Cd2Hg2SeTeS2 (space group Cm) by TM (remark: doubtful: it includes the strain energy of another functional's geometry) → mixing energy relative to Cd2Hg2SeTe3 and Cd2Hg2SeS3 in the P3m1 structure 3.859 meV/atom